Computed values

| Crystal | Symmetry | Case | Theory | Result |
|---|---|---|---|---|
| Li3MgPd4Be16 | P-43m | - | DFT (r2SCAN) | total magnetic moment per atom 0.00 μB per atom |
| NbZr₂GaO₈ | I4̄2m, tetragonal | - | DFT (r2SCAN) | ΔH_f -3.10 eV/atom |
| Al₆ZrHf | P4/mmm, tetragonal | (1 1 2) facet | DFT (PBEsol) | work function 4.00 eV |
| PdV2S6 | C2/m | spin-orbit: if heavy | DFT (r2SCAN) | ω_log (r2SCAN, with any SOC correction) 19.0 meV; product λ⟨ω²⟩ of EPC constant and mean square phonon frequency in r2SCAN, with any SOC correction 121 meV² |